Calculated properties

monoclinic Pd$_4$La$_3$Si$_2$ (C2/m); r²SCAN; average Bader charge of La: 1.60 e; average Bader charge of Pd: -1.05 e; average Bader charge of Si: -0.30 e
cubic InPt$_6$Sc$_{12}$ (Im$\bar{3}$); r²SCAN; average Bader volume of Sc: 14.1 Å³; average Bader volume of Pt: 31.3 Å³; average Bader volume of In: 46.9 Å³
Ti4PN2S (P-6m2); r²SCAN; energy width ΔE of the hyperbolic window: 0.00 eV; avg. Im ε$_{inter}$ for λ from 800 to 2500 nm: 34
V2CoAl (I4/mmm); r²SCAN; perceptual lightness L*: 81; a* value: -2; CIE 1976 b* coordinate: -1; CIELAB chroma C*: 2